Calculated properties

[r²SCAN] rubidium bismuth molybdate in Pccm: volume per atom = 16.0 Å^3/atom
[G₀W₀@r²SCAN] TiGeO4 in Cmmm: min. E_g^dir (G0W0, r2SCAN start) = 3.19 eV, difference between the direct and fundamental band gaps (G0W0 from r2SCAN) = 0.00 eV
[r²SCAN] RhPdPt2H (rhodium palladium platinum hydride) in R3m: calculated electronic band gap = 0.00 eV
[r²SCAN] Zr4CN3 in Pm-3m: volumetric mass density = 7.07 g/cm^3, energy relative to competing phases = 5 meV per atom, cohesive energy = 7.33 eV per atom, N(E_F) = 0.29 per eV per atom
[r²SCAN] Cs4MgBr6 (cesium magnesium bromide) in P4/mnc: volume per atom = 42.2 Å^3/atom
[r²SCAN] ScCuSn intermetallic in P63mc: total magnetic moment per atom = 0.00 μB per atom
[HSE06] Cd6Ti6TeO20 in P1: calculated smallest direct band-gap energy E_g,dir = 4.03 eV, calculated fundamental gap including spin–orbit effects = 3.99 eV
[r²SCAN] LiAuSn in P63/mmc: fraction of incident solar radiation absorbed by a flat surface = 30 %, −Re(ε)/Im(ε) at a wavelength of 633 nm = 0.40, spectral reflectance at 633 nm = 66 %, luminous transmittance in daylight (10 nm film) = 20 %
[PBEsol] NaZnAsO4 in I-4: total magnetic moment per atom = 0.00 μB per atom
[PBEsol] Au4TlPbSb2 in Pm: volumetric mass density = 12.32 g/cm^3, N(E_F) = 0.23 per eV per atom
[r²SCAN+rVV10] cesium selenide in Fm-3m: formation energy from the elements = -1.30 eV per atom
[r²SCAN+rVV10] calcite-type aluminum orthoborate: volumetric mass density = 3.63 g/cm^3, energy relative to competing phases = -21 meV per atom, cohesive energy = 6.71 eV per atom
[r²SCAN] Ba4O3(O2) in I4mm: formation energy from the elements = -2.52 eV per atom
[derived from perturbation theory for the dielectric response (r²SCAN)] PbHfCl6 in P-31c: refractive index for light polarised along the slowest principal axis = 2.00, largest principal Born effective charge of Hf = 5.79 e
[r²SCAN] ZnPtTeO6 in P321: formation energy from the elements = -1.07 eV per atom
[r²SCAN] Ca3ScO3N in P4/mmm: formation energy from the elements = -2.87 eV per atom